With HSE06 hybrid DFT, we obtain for substitutional Ag on the Ga site (Ag$_\text{Ga}$) in β-Ga$_{2}$O$_{3}$ (charge -1, spin 1/2, on the Ga site with 6 O at a mean 2.00 Å, about C1 symmetry, nucleus: O with 3 Ga at 1.85 to 2.07 Å and 1 Ag at 2.14 Å, 2.14 Å from the atom with the most spin) a principal ¹⁷O hyperfine value (smallest in size) of -33.8 MHz, a principal ¹⁷O hyperfine value (middle in size) of -33.9 MHz, a principal ¹⁷O hyperfine value (largest in size) of -98.5 MHz and a core-polarization part of the isotropic ¹⁷O hyperfine coupling of 17.9 MHz.
With ωB97M-V/SMD//B3LYP-D4, we obtain for cleavage of the Si-Si linkage in the Si cluster model SiF$_{3}$-SiF$_{3}$ by aqueous F⁻ (3 further explicit waters, etchant at 1 mol/L, associative path) (remark: this method missed its lab check) a Gibbs energy barrier at 25 °C (largest rise from the reactants or any minimum reached first) of 42.9 kJ/mol and a log10 of the Eyring rate per bond in s⁻¹ (25 °C, 1 mol/L of etchant) of 5.3.
With RPBE, we obtain for Re lattice diffusion in face-centred cubic Rh (remark: the same calculation in r2SCAN missed its lab check; not relaxed in its magnetic state) an energy of the pair of substitutional Re and a vacancy on Rh sites above the most stable state of Re there of 1.65 eV.
Calculations on HfO$_{2}$ in the polar orthorhombic Pca2_1 structure with La replacing 3.12% and Y replacing 3.12% of the cations, charge-balanced by vacancies on 1.56% of the O sites (stress-free, one quasi-random Hf30LaYO63 cell) with r2SCAN+rVV10 (remark: not checked against measurements) yield a Hill bulk modulus of 214 GPa and a Hill shear modulus of 111 GPa.
With ωB97X-D3(BJ), we obtain for the reactant complex of the gas-phase ligand exchange Ta(N(CH3)2)5 + AlH(CH3)2 → TaH(N(CH3)2)4 + Al(N(CH3)2)(CH3)2 (singlet) a Al-N distance (bond that the reaction forms) of 1.93 Å and a Al-N Mayer bond order (bond that the reaction forms) of 0.63.
With r2SCAN ΔSCF on r2SCAN+rVV10 geometries, we obtain for a Co atom (bonded to 7 C) of intact adsorbed CoCp(CO)2 on OH-terminated m-ZrO$_{2}$($\bar{1}$11) (4.5 bridging OH nm⁻²) (coverage 0.75 per nm²) (remark: not checked against measurements; less sure for a transition metal in a compound) a core-level Co 2p3/2 binding-energy shift (relative to Co bonded to 7 C in gaseous CoCp(CO)2) of -0.31 eV, an initial-state part of the Co 2p3/2 shift (relative to Co bonded to 7 C in gaseous CoCp(CO)2) of 0.84 eV and a final-state (screening) part of the Co 2p3/2 shift (relative to Co bonded to 7 C in gaseous CoCp(CO)2) of -1.15 eV.
With rev-vdW-DF2, we obtain for the atomic O adsorbate on the Si-terminated ZrSi$_{2}$ (021) facet (axes c < a < b, the most weakly bound atom of an adsorbed layer of 4.9 O atoms/nm² (3 per cell), with the others left on the surface, most stable site) a largest displacement of a host atom (in the cell, from all its O atoms together) of 0.35 Å and a strain energy of the host lattice (in the cell, from all its O atoms together) of 0.97 eV.
Calculations on substitutional Fe on the Mg site (Fe$_\text{Mg}$) in Mg$_{3}$CdTe$_{4}$ (P$\bar{4}$3m, No. 215) (an ordered alloy) with DD-RSH-CAM (remark: this method missed its lab check) yield a highest stable charge of 1 e and a lowest stable charge of 0.00 e.
With rev-vdW-DF2 in Quantum ESPRESSO on VASP's geometries, we obtain for a bilayer of H-MoSTe (Te-Mo-S from the bottom) on H-MoSTe (S-Mo-Te from the bottom) midway between AbA BaB and AbA CbC stacking (sites lettered from the bottom, anions in capitals) (remark: not checked against measurements; sensitive to the choice of valence shells) an energy relative to AbA BaB stacking of 34.02 meV per unit cell.
With PBEsol (partly with r2SCAN force constants) + T-matrix and Boltzmann transport, we obtain for an As interstitial defect (As$_\text{i}$) in 4H-SiC (4H polytype, neutral, 1 unpaired electron, 1e20 defects/cm³) (remark: the same calculation in r2SCAN missed its lab check; leaves out scattering by the defect's spin or reorientation; from a small supercell, whose images affect the defect strongly; rough, as a distortion around the defect is nearly unstable) a mean phonon-defect scattering rate (2 THz) of 1.7 ns⁻¹, a mean phonon-defect scattering rate (3 THz) of 15 ns⁻¹, a mean phonon-defect scattering rate (4 THz) of 210 ns⁻¹, a mean phonon-defect scattering rate (6 THz) of 260 ns⁻¹, a mean phonon-defect scattering rate (8 THz) of 200 ns⁻¹ and a mean phonon-defect scattering rate (12 THz) of 150 ns⁻¹.
With HSE06 hybrid DFT, we obtain for an O vacancy defect paired with substitutional Nb on the Hf site (Vac$_\text{O}$–Nb$_\text{Hf}$) in monoclinic HfO$_{2}$ (P2$_{1}$/c, No. 14) (charge -1, spin 1, on the O site with 4 Hf at a mean 2.20 Å, about C1 symmetry, nucleus: O with 3 Hf at 2.04 to 2.13 Å, 3.52 Å from the atom with the most spin) (remark: the sign means little, as η is near 1) a quadrupole coupling eQVzz/h of ¹⁷O of 0.82 MHz and a field-gradient asymmetry η of 0.99.
With PBEsol on r2SCAN geometries, we obtain for Ir migration by the vacancy mechanism in Ti5Si3 (P63/mcm) (on Ti's site, paired with a vacancy of Ti) (remark: not checked against measurements; activation energies built on it missed their lab check) a migration barrier (along [001]) of 3.04 eV, a upper bound on the migration barrier (in all three dimensions) of 3.55 eV and a top of the highest hop in which the guest moves (above the lowest guest-vacancy pair) of 2.71 eV.
With PBE0-D3(BJ) on r2SCAN+rVV10 geometries, we obtain for the reaction B-C + CH3OH → B-OCH3 + H-C of one molecule with one B-C bond in a-SiBCN (8 at.% H, Si$_{28}$B$_{24}$N$_{54}$C$_{8}$H$_{10}$ supercell) (at one 1.6 Å bond picked as typical, with the attacked B bonded to 2 N and 1 C, and the leaving C to 2 B and 2 Si at angles of 92°, 118° and 121° to the bond) (remark: barely checked against measurements; the glass is a bond-switching model; this glass's gap and easiest reactions may be those of defects; probably about 0.2 eV too low, to judge by coupled cluster on molecules) a transition-state energy (relative to the free gas and the empty glass) of 2.28 eV.
With PBEsol (partly with r2SCAN force constants) + T-matrix, we obtain for a Na interstitial defect (Na$_\text{i}$) in α-Ge (charge +1) (remark: not checked against measurements; the host's gap nearly or wholly closes in this functional) a lowest resonant phonon-scattering frequency (sharp or broad, from the scattering phase shifts) of 3.3 THz.
With HSE06 ΔSCF on r2SCAN+rVV10 geometries, we obtain for an F atom (in C2F3; bonded to C; F-C 1.31 Å) of reacted hexafluorobutadiene (split into C2F3 (on N and Si), C2F2 (on N and Si) and F (on Si)) on bare (0001)-oriented β-Si$_{3}$N$_{4}$ surface (coverage 0.67 per nm²) (remark: its lab check passed, but had no case like this; the surface is metastable, as it has a lower form; other products may be lower; less sure, as electrons probably drifted into a level that the hole pulls down) a core-level F 1s binding energy (from the vacuum level of the adsorbate-free surface, calibrated to one measured line) of 693.80 eV.
Calculations on a C atom (bonded to 3 H and N; C-N 1.45 Å; one of 8 alike) of intact adsorbed Ta(NMe2)5 on Al$_{2}$O$_{3}$(0001) (α phase, clean surface) (coverage 0.73 per nm²) with PBEsol ΔSCF on r2SCAN+rVV10 geometries (remark: its lab check passed, but had no case like this; partly dissociated, with a bond stretched by over 18%; at best metastable, as a reacted form is lower) yield a core-level C 1s binding energy (from the vacuum level of the adsorbate-free surface, calibrated to one measured line) of 290.61 eV.
With HSE06 on r2SCAN geometries, we obtain for an O atom (bonded to 1 In and 3 Zn; 3.91 Å from the defect) at interstitial H (charge -1; as H on metal; nearest metals Zn at 1.5 Å, Zn at 1.8 Å, Zn at 2.1 Å, Zn at 2.7 Å and Zn at 3.1 Å) in a-In-Zn-O (cation ratio In:Zn = 1:3) (remark: such values missed their lab check; a learned potential made the glass; usually not the lowest form at this charge) a quadrupole coupling C_Q of ¹⁷O of 3.53 MHz.
Calculations on an O atom (of a hydroxyl; neighbours Ga at 1.91 Å (which has 4 O), Ga at 1.95 Å (5 O); H at 0.992 Å; 0.99 Å from the defect) at interstitial H (charge +1; as a hydroxyl; nearest metals Ga at 2.3 Å, Ga at 2.5 Å, Ga at 2.6 Å, Ga at 2.7 Å and Ga at 2.9 Å) in a-In-Ga-O (cation ratio In:Ga = 1:5) (1 eV broadening, energy scale calibrated to ZnO's measured peak) with r2SCAN with half a core hole (remark: such values missed their lab check; a learned potential made the glass) yield an onset of the O K-edge absorption (where the cross-section reaches 0.25 Mb) of 534.40 eV, a centroid of the O K-edge absorption (over 528 to 548 eV) of 540.64 eV, a peak energy of the O K-edge absorption (1st of 3 peaks) of 535.9 eV, a peak energy of the O K-edge absorption (2nd of 3 peaks) of 538.6 eV and a peak energy of the O K-edge absorption (3rd of 3 peaks) of 541.3 eV.
Calculations on SF$_{6}$ adsorbed on Si$_{0.5}$Ge$_{0.5}$(100) with OH on the Si and H on the Ge of each dimer, on alternate sides of the row (coverage 0.82 per nm², intact) with r2SCAN+rVV10 (remark: one random arrangement of the alloy; at best metastable, as a reacted form is lower in r2SCAN+rVV10) yield a shortest hydrogen bond (O-H···F, from the surface's H to the acceptor) of 2.17 Å and a largest change in S-F bond length on adsorption of 0.018 Å.
With r2SCAN meta-GGA, we obtain for a Ga atom (bonded to 4 O; 3.15 Å from the defect) at an O vacancy (charge 0; the missing O was bonded to 3 In; nearest metals In at 1.4 Å, In at 2.1 Å, In at 2.2 Å, Ga at 3.1 Å and Zn at 3.3 Å) in amorphous multicomponent oxide with In, Ga and Zn cations in a mole ratio of 2:3:1 (remark: not checked against measurements; a learned potential made the glass; with the core hole its sign may differ) an initial-state Ga 1s binding-energy shift (relative to its element's mean in the defect-free film) of -0.59 eV and an initial-state Ga 1s binding-energy shift (relative to the same atom without the defect) of 0.07 eV.
With HISS, we obtain for Mo substituting for Si near the interface of amorphous SiO$_{2}$ on single-layer MoS$_{2}$ (3.1 Å into the amorphous SiO2 from interface 2, at a site bonded to 4 O, Fermi level at the VBM of monolayer MoS2, against bcc Mo and Si) (remark: one site in one model; includes a wider rearrangement of the stack; a hybrid's energy for a metal is a doubtful reference; not checked against measurements) a formation energy (charge 0) of 3.69 eV.
With HSE06 ΔSCF on r2SCAN+rVV10 geometries, we obtain for an F atom (in F5W; bonded to W, and to Mg of the surface; one of 3 alike) of the adsorbed product of the step WF6 → WF5* + F* on bare MgO(100) (coverage 0.71 per nm²) (remark: its lab check passed, but had no case like this; the product may have lower forms) a core-level F 1s binding energy (from the vacuum level of the adsorbate-free surface, calibrated to one measured line) of 689.33 eV.
With PBE0-D3(BJ)/SMD//B3LYP-D4, we obtain for the aqueous oxidation of the Ge-H bond of GeH(GeH3)2-H (a cluster model of germanium) by Br2 (3 further explicit waters, etchant at 1 mol/L, one-step oxidation) (remark: this method missed its lab check; no saddle was found, so a constrained structure stands in for it) a Gibbs energy of the transition state relative to the separated reactants (Ge-Br forms, H-Br forms, Ge-H breaks and Br-Br breaks, 25 °C) of 31.6 kJ/mol.
With r2SCAN on HSE06 geometries, we obtain for substitutional Y on the Hf site paired with substitutional La on the Hf site (Y$_\text{Hf}$–La$_\text{Hf}$) in HfZrO$_{4}$ (Pc, No. 7) (polar orthorhombic phase, Hf and Zr in alternate (001) planes, charge -1, spin 1/2, about C1 symmetry, nucleus: Y with 8 O at 2.15 to 2.94 Å, part of the defect, 2.22 Å from the atom with the most spin) (remark: this charge is never the stable one) a net spin on the atom (in its Voronoi cell) of -0.006 electrons.
With r2SCAN+rVV10, we obtain for one CH4 molecule in a-TiSi$_{2}$O$_{6}$ (at one cell's bottleneck, in a ring of 1 Ti, 5 Si and 6 O atoms, centred 1.81 Å from the nearest atom of the undisturbed glass, closest contact H to O 2.07 Å) (remark: a learned potential made the glass) a length of the hop over the barrier of 6.3 Å, a largest net move of an atom of the glass in the hop over the barrier of 0.6 Å, a barrier of that single hop from its shallower side (at coarser settings) of 2.15 eV and a barrier of that single hop from its deeper side (at coarser settings) of 2.18 eV.
With PBEsol on r2SCAN geometries, we obtain for one impact of a neutral 50 eV Ar atom on amorphous SiO$_{2}$ (1.4 free OH nm⁻²) (incident at 55° from the normal, on a line that passes 1.36 Å from O 3.6 Å below the top and 1.60 Å from O 4.2 Å below the top, slab at 0 K) (remark: not checked against measurements; a longer run might end differently; one trajectory, not a mean; a learned potential made the glass) a lasting energy change (of the relaxed slab holding the Ar and whatever left it, at rest, over the untouched slab and the free projectile) of 4.97 eV.
With DFT (PBEsol), we obtain for randomly located oxygen interstitial defects (O_i) in CoAl (Pm$\bar{3}$m, No. 221) (2.8 per 100 lattice sites, begun with parallel moments) (remark: the interstitials may not be on their most stable site) a typical distance from O to the nearest O of 4.19 Å, a typical distance from O to the nearest Al of 1.87 Å, a typical distance from O to the nearest Co of 1.83 Å, a typical distance from Al to the nearest Al of 2.80 Å, a typical distance from Al to the nearest Co of 2.43 Å and a typical distance from Co to the nearest Co of 2.81 Å.
Calculations on interstitial F at the P core of the 30° Shockley partial in InP (F-43m) (Burgers vector 1/6⟨112⟩, line along ⟨110⟩, glide plane (111), core structure: glide set, with its core atoms paired along the line, one defect per 16.7 Å of line) with r2SCAN meta-GGA (remark: this method missed its lab check in Si; includes the potential of a charged line, which depends on the cell) yield a binding energy to the dislocation (positive if they attract, Fermi level 0.49 eV above the valence band) of 0.77 eV and a binding energy to the dislocation (positive if they attract, Fermi level 0.99 eV above the valence band) of 0.77 eV.
Calculations on (B, Lu) co-doped layered hexagonal AlN with 16.7% B and 16.7% Lu on the cation sites, layers held flat (stress-free, one quasi-random Al32B8Lu8N48 cell) with DFT (PBEsol) (remark: not checked against measurements) yield a lattice constant a of 3.279 Å and a lattice constant c of 4.582 Å.
With r2SCAN meta-GGA, we obtain for Ti at the Rh(111)/bcc Ta(110) coincidence interface (one solute atom per 0.75 nm², matched at 6:5 surface cells, rotated by 19.5°, Ta strained by -0.4% and -2.4%) (remark: not checked against measurements; an idealized interface, with no sites tried inside the Ta; the host has moments that may be an artifact; the conductor would break within itself first) a free-surface segregation energy from a substitutional site in bulk Rh (negative if bound) (solute on the Rh fracture surface) of -0.42 eV.
Calculations on the post-reactive complex for SiF$_{2}$(CH$_{2}$CH$_{3}$)$_{2}$ + Zn(C$_{2}$H$_{5}$)$_{2}$ → SiF(CH$_{2}$CH$_{3}$)$_{3}$ + Zn(C$_{2}$H$_{5}$)F (ligand exchange, gas phase) (singlet) with ωB97X-D3(BJ) yield a Si-F distance (bond that the reaction breaks) of 3.28 Å, a Si-F Mayer bond order (bond that the reaction breaks) of 0.00, a Zn-C distance (bond that the reaction breaks) of 3.66 Å, a Zn-C Mayer bond order (bond that the reaction breaks) of 0.00, a Si-C distance (bond that the reaction forms) of 1.86 Å and a Si-C Mayer bond order (bond that the reaction forms) of 1.11.
With r2SCAN meta-GGA, we obtain for interstitial N at the Σ5 (210)[001] symmetric tilt grain boundary in fcc Cu (one N atom per 0.14 nm² of boundary, pulled along its normal at 0 K with the lateral lattice held, 30-site bicrystal 3.6 Å across at its narrowest with boundaries 12 Å apart) (remark: not checked against measurements; the boundary with N gave way in part first, so it may depend much on the loading steps) a change in the ideal tensile strength from the clean boundary's of -12.6 %.